wurtzite AlN (P63mc), Ge on Al's site next to Si on Al's site, charge +1, spin 1/2, about Cs symmetry, nucleus: N with 1 Si at 1.72 Å, 2 Al at 1.89 Å and 1 Ge at 2.24 Å, 2.24 Å from the atom with the most spin; HSE (remark: this charge is never the stable one); isotropic part of the nitrogen-14 hyperfine tensor: 97.9 MHz; ¹⁴N anisotropic hyperfine constant b (A∥ = a + 2b): 10.3 MHz; ¹⁴N quadrupole coupling constant e²qQ/h: -0.78 MHz; electric field gradient asymmetry parameter: 0.41; integrated spin magnetization in the atom's Voronoi volume: 0.228 electrons; N_s↑ − N_s↓ in the atom's PAW sphere: 0.033 electrons